Formula; Symmetry; Theory; Remark; Bulk over shear modulus; Longitudinal sound speed [km/s]; Transverse sound speed [km/s]; Mean sound speed [km/s]; Debye temperature [K]; Minimum lattice thermal conductivity [W/(m K)]
ordered VW0.25Mo0.75; Pmmm; r²SCAN; metallic, and in good metals electrons carry most of the heat; 3.66; 5.81; 2.60; 2.93; 360; 1.0
TaMnRuSi; F-43m; r²SCAN; -; 2.03; 6.31; 3.44; 3.84; 482; 1.3
Y3Rh9In3Si2; P-62m; r²SCAN; metallic, and in good metals electrons carry most of the heat; 2.52; 5.12; 2.61; 2.92; 339; 0.87
Tb2Ti2O7; Fd-3m; r²SCAN; -; 1.86; 7.27; 4.07; 4.53; 593; 1.7
MgNiAl3; Pnma; r²SCAN; metallic, and in good metals electrons carry most of the heat; 2.02; 6.59; 3.59; 4.01; 472; 1.2
KAu(IO3)4; C2; r²SCAN; -; 1.46; 2.78; 1.66; 1.84; 216; 0.53
CaPdZnAl; R3m; r²SCAN; metallic, and in good metals electrons carry most of the heat; 2.01; 4.60; 2.52; 2.81; 303; 0.70
AgPt2Se3; P-3m1; r²SCAN; -; 2.83; 3.08; 1.51; 1.69; 183; 0.45